Task: estimate the vdW-DF-cx result for L12 Ni3Sn (Pm-3m).
Answer: electronic density of states near the Fermi level (within about 0.4 eV) 0.848 states/eV per atom